Compound  Symmetry  Theory  Result
Ba4NdMn3O12  R-3m  r²SCAN  Curie temperature (Tc) without the contribution of 4f moments 61 K
NdTiO3  Pnma  r²SCAN+U  Curie temperature (Tc) without the contribution of 4f moments 38 K; magnetic ordering temperature in the mean-field approximation with 4f moments omitted 53 K; Weiss constant θ without 4f-electron moments 53 K; spin wave (SW) bandwidth WSW 52 meV; spin stiffness D 74 meV Å²; micromagnetic exchange stiffness 0.48 pJ/m
Cr₂LaO₈Sm  I4̄m2, tetragonal  r²SCAN+U  Curie temperature (Tc) without the contribution of 4f moments 24 K; magnetic ordering temperature in the mean-field approximation with 4f moments omitted 34 K; Weiss constant θ without 4f-electron moments -42 K; spin wave (SW) bandwidth WSW 18 meV
B₄CuHo₂O₁₀  P2₁/c, monoclinic  r²SCAN+U  Curie temperature (Tc) without the contribution of 4f moments 0.15 K; magnetic ordering temperature in the mean-field approximation with 4f moments omitted 0.84 K; Weiss constant θ without 4f-electron moments 0.84 K; spin wave (SW) bandwidth WSW 0.87 meV
CrO₄Tb  I4₁22, tetragonal  r²SCAN+U  Curie temperature (Tc) without the contribution of 4f moments 40 K; magnetic ordering temperature in the mean-field approximation with 4f moments omitted 57 K; Weiss constant θ without 4f-electron moments 57 K; spin wave (SW) bandwidth WSW 57 meV; spin stiffness D 89 meV Å²; micromagnetic exchange stiffness 0.45 pJ/m